Formula & Symmetry & System & Method & Remark & Result \\
\hline
LaRhPdIn2 & P4/nmm & (100) surface, 9.1 Å film & BLYP & - & electronic density of states near the Fermi level (within about 0.2 eV) 0.630 states/eV per atom \\
rhombohedral Sn2 Te3 & No. 166 & 2D sheet, 3 layers & r²SCAN+rVV10+SOC & doubtful & electronic density of states near the Fermi level (within about 0.2 eV) 0.484 states/eV per atom \\
tetragonal Mo4 Nb5 W1 & No. 123 & (101) slab, 12.5 Å film & BEEF-vdW & doubtful & electronic density of states near the Fermi level (within about 0.2 eV) 0.929 states/eV per atom \\
tetragonal Hf1 Pt2 Sc1 Sr1 & No. 119 & (100) slab, 6.8 Å film & GGA-PBEsol & - & electronic density of states near the Fermi level (within about 0.2 eV) 0.937 states/eV per atom \\
monoclinic Cu4 Pd1 & No. 12 & (010) slab, 5.5 Å film & mBEEF & doubtful & electronic density of states near the Fermi level (within about 0.2 eV) 0.399 states/eV per atom \\
tetragonal In1 La2 Zn1 & No. 123 & - & rev-vdW-DF2 & - & electronic density of states near the Fermi level (within about 0.2 eV) 0.925 states/eV per atom; average vF 2.838 10⁵ m/s \\
rhombohedral Ir3 Ru1 & No. 166 & (112̄0) slab, 5.4 Å film & LDA & - & electronic density of states near the Fermi level (within about 0.2 eV) 1.332 states/eV per atom \\
tetragonal Al1 Ga2 La1 Mg1 & No. 119 & (100) slab, 8.6 Å film & r²SCAN & - & electronic density of states near the Fermi level (within about 0.2 eV) 0.534 states/eV per atom \\
tetragonal Nb1 Ta4 W1 & No. 123 & (110) slab, 9.2 Å film & r²SCAN+SOC & doubtful & electronic density of states near the Fermi level (within about 0.2 eV) 1.027 states/eV per atom \\
Nb4 W3 & - & slab model of the (0001) surface, about 13 Å thick ({111} on the underlying cubic axes), with Mo for the outermost W & vdW-DF-cx & doubtful & electronic density of states near the Fermi level (within about 0.2 eV) 0.810 states/eV per atom \\
Ge1 Rh1 Ru1 Ta1 & - & slab model of the (100) surface, about 8 Å thick & vdW-DF-C09 & - & electronic density of states near the Fermi level (within about 0.2 eV) 0.738 states/eV per atom \\
tetragonal Al1 In2 Zr3 & No. 123 & (110) slab, 8.7 Å film & LDA & - & electronic density of states near the Fermi level (within about 0.2 eV) 1.020 states/eV per atom \\
tetragonal Fe3 Mn3 Ni4 & No. 123 & (110) slab, 6.9 Å film & HISS & - & electronic density of states near the Fermi level (within about 0.2 eV) 0.275 states/eV per atom; degree of spin polarisation around EF -15.93 %; largest local spin magnetic moment μ_spin 4.354 μB \\
rhombohedral La2 Ru1 Si1 & No. 160 & (112̄0) slab, 10.4 Å film & GGA-PBEsol & - & electronic density of states near the Fermi level (within about 0.2 eV) 1.090 states/eV per atom \\
trigonal Ag2 Pt7 & No. 162 & (0001) slab, 13.8 Å film & SCAN+rVV10 & - & electronic density of states near the Fermi level (within about 0.2 eV) 1.106 states/eV per atom \\
Al3 Ti1 & - & slab model of the (111) surface, about 9 Å thick & r²SCAN & - & electronic density of states near the Fermi level (within about 0.2 eV) 0.373 states/eV per atom \\
rhombohedral Au2 Ba1 Sn1 & No. 166 & (112̄0) slab, 11.9 Å film & r²SCAN & - & electronic density of states near the Fermi level (within about 0.2 eV) 0.407 states/eV per atom \\
tetragonal Cu1 Ga4 Y5 & No. 123 & (110) slab, 7.4 Å film & GGA-PBEsol & - & electronic density of states near the Fermi level (within about 0.2 eV) 0.985 states/eV per atom \\
trigonal Au1 Bi2 Cu3 Sn2 & No. 156 & (112̄0) slab, 4.3 Å film & r²SCAN & doubtful & electronic density of states near the Fermi level (within about 0.2 eV) 0.320 states/eV per atom \\
tetragonal Ru5 Ta1 Ti4 & No. 123 & - & vdW-DF-cx & doubtful & electronic density of states near the Fermi level (within about 0.2 eV) 0.464 states/eV per atom \\
Pd6AuZn2 & Fmmm & - & r²SCAN+SOC & - & electronic density of states near the Fermi level (within about 0.2 eV) 0.477 states/eV per atom \\
GaAlAs2 & Imm2 & (100) surface, 3.7 Å film & LDA & doubtful & electronic density of states near the Fermi level (within about 0.2 eV) 0.360 states/eV per atom \\
trigonal C4 Mo2 Ta1 W1 & No. 156 & (112̄0) slab, 7.3 Å film & vdW-DF-cx & - & electronic density of states near the Fermi level (within about 0.2 eV) 0.582 states/eV per atom \\
Au2Cu8Ge & - & (100) film, about 13 Å thick (on the ordered crystal's own axes) & r²SCAN & - & electronic density of states near the Fermi level (within about 0.2 eV) 0.335 states/eV per atom \\